compound & space group & system & theory & remark & result \\
\hline
bare ruthenium(0001) & - & reaction SiMe3(NHSiMe3) → SiMe3* + NHSiMe3* (SiMe3(NHSiMe3) = hexamethyldisilazane), lateral cell area 1.01 nm², under 10 Pa of gas & transition-state theory on optB88-vdW//r²SCAN+rVV10 & r2SCAN+rVV10 missed its lab check on sticking probabilities; crowded by its periodic images; from a constrained structure, not a true saddle; the product can fall back, so it assumes a further step that takes 1 s; with estimated vibrations & log10(r_net / s⁻¹) per site at 150 °C, competing reactions neglected 2.2; log10(r_net / s⁻¹) per site at 250 °C, competing reactions neglected 0.2; log10(r_net / s⁻¹) per site at 350 °C, competing reactions neglected -2.2; log10(r_net / s⁻¹) per site at 450 °C, competing reactions neglected -3.9 \\
bare Mo(110) & - & Cl atom (bonded to Si, and to Mo of the surface; one of 3 alike) of intact adsorbed SiHCl3, coverage 0.89 per nm² & RPBE ΔSCF on r²SCAN+rVV10 geometries & not checked against measurements; at best metastable, as a reacted form is lower & Cl 2p3/2 binding energy shift relative to Cl bonded to Si in gas-phase SiHCl3 (work function of the adsorbate-free surface added) -1.24 eV \\
β-Ga2O3 & C2/m & Cu on Ga's site, in its lowest form at each charge & DD-r²SCAN & the supercell may bias an open shell's anisotropy; not checked against measurements & lowest diagonal component of the elastic dipole tensor in its principal axes, for charge state +1 and a Fermi level at the valence band edge (positive if it swells the crystal) -1.0 eV; intermediate principal double-force moment of the defect (elastic dipole, positive = expansive), charge +1, Fermi level at the top of the valence band 1.0 eV; maximum eigenvalue of the elastic dipole tensor P_ij for q = +1 and E_F = E_VBM (positive = expansive) 2.1 eV \\
underdense amorphous InGaZnO4 of density 5.53 g/cm³ & - & O atom (bonded to 1 In and 2 Zn; 3.46 Å from the defect) at an O vacancy holding one H (charge +1; as H on metal; the missing O was bonded to 1 In and 2 Zn; nearest metals Zn at 1.5 Å, Zn at 1.6 Å, In at 2.5 Å, Ga at 2.9 Å and Zn at 3.4 Å) & DFT (r2SCAN) & not checked against measurements; a learned potential made the glass; without the cell's charged background, about 0.2 eV higher per unit of positive charge; with the core hole its sign may differ & initial-state O 1s core-level shift (CLS) from the mean O binding energy in the defect-free film -0.22 eV; ΔE_B(O 1s, initial state) with respect to the same site in the defect-free cell -0.08 eV \\